According to HSE06, interstitial Rh in 4H-SiC (space group P63mc) (4H polytype, charge +1, spin 1, about C3v symmetry, nucleus: C with 4 Si at 1.88 to 1.90 Å, 5.0 Å from the atom with the most spin, mean of 6 alike) (remark: the ground state is unsure) has an isotropic ¹³C hyperfine coupling constant of 3.17 MHz, an axial component b of the carbon-13 hyperfine tensor (A∥ = a + 2b) of 0.27 MHz, a net spin within the atom's Voronoi cell of 0.005 electrons, a PAW-sphere s spin population of the atom of 0.001 electrons and a local p-channel spin population (PAW-sphere projection) of 0.002 electrons. At the HSE06 + a hydrogenic model with r2SCAN's band mass level, the point defect Be<sub>Ga</sub> in ordered Ga<sub>0.875</sub>Al<sub>0.125</sub>As (space group #216) (alloy with ordered site occupancy, 4a crystallographic site with 4 adjacent arsenic atoms, 2.46 Å away on average) (remark: spin-orbit coupling matters here, and is left out; not checked against measurements) shows an E(0/-) - E<sub>VBM</sub> of 0.04 eV and an E<sub>CBM</sub> - E(0/-) of 1.45 eV. According to LAK on r2SCAN geometries, a Ga atom (with a share of the trapped electrons; neighbours O at 1.88, 1.99, 2.03 and 2.08 Å; nearest metal In at 2.74 Å; 1.72 Å from the defect) at an O vacancy (charge 0; the missing O was bonded to 1 In and 2 Ga; nearest metals In at 1.6 Å, Ga at 1.7 Å, Ga at 2.4 Å, Ga at 3.2 Å and Ga at 3.7 Å) in amorphous oxide of In and Ga in the atomic ratio 1:2 (remark: such values missed their lab check; a learned potential made the glass) has a ⁷¹Ga quadrupolar coupling constant C_Q of -16.2 MHz and an asymmetry parameter η of the electric field gradient tensor of 0.60. According to r2SCAN, an O atom (bonded to 1 Ga and 2 Zn; 2.68 Å from the defect) at an O vacancy (charge 0; the missing O was bonded to 4 Zn; nearest metals Zn at 1.5 Å, Zn at 1.7 Å, Zn at 2.4 Å, Zn at 2.9 Å and Zn at 3.0 Å) in amorphous oxide of Ga and Zn in the atomic ratio 1:5 (remark: such values missed their lab check; a learned potential made the glass; includes a lasting rearrangement of the glass) has a C_Q(¹⁷O) of 5.05 MHz and an asymmetry parameter η of the electric field gradient tensor of 0.31. According to HSE06 ΔSCF on r2SCAN+rVV10 geometries, a C atom (bonded to 3 H and N; C-N 1.47 Å; one of 9 alike) of intact adsorbed Ta(NMe2)5 on clean (0001) surface of β-Si<sub>3</sub>N<sub>4</sub> (surface coverage 0.67 nm⁻²) (remark: its lab check passed, but had no case like this; the surface is metastable, as it has a lower form; at best metastable, as a reacted form is lower) has a C 1s core ionization energy (relative to the vacuum level of the surface with no adsorbate, calibrated using one experimental peak) of 291.60 eV. At the DD-PBE0 on HSE06 geometries level, the point defect Mn<sub>Al</sub> in α-alumina (space group #167) (charge -1, spin 5/2, about C3 symmetry, nucleus: Al with 6 O at 1.81 to 1.98 Å, 3.63 Å from the atom with the most spin, mean of 3 alike) shows a ²⁷Al C<sub>Q</sub> of -4.20 MHz and a net spin within the atom's Voronoi cell of 0.002 electrons. At the optB88-vdW//rev-vdW-DF2 level, the elementary step AlH(CH<sub>3</sub>)<sub>2</sub>* → AlH(CH<sub>3</sub>)* + CH<sub>3</sub>* on the Al/Ir termination of IrAl(110) in the presence of 15.6 preadsorbed Ir atoms/nm² (lateral cell area: 1.02 nm²) (remark: this method puts whole depositions too far uphill; a bond is so stretched that an adsorbate may be little more than its pieces; a pose with a barely broken bond is lower; an adsorbed state may be short-lived; it may split as it lands) shows a reaction energy with each species adsorbed separately of -0.77 eV. At the detailed balance with unit sticking on r2SCAN+rVV10//rev-vdW-DF2 level, adsorbed HCHO on the Al-terminated ZrAl<sub>3</sub>(110) slab in the D0₂₃ structure (remark: the same calculation in rev-vdW-DF2 missed its lab check on binding energies) shows a log10 k<sub>des</sub> (s⁻¹) at 200 °C of -3.3, a log10 k<sub>des</sub> (s⁻¹) at 300 °C of 0.1 and a log10 k<sub>des</sub> (s⁻¹) at 400 °C of 2.5.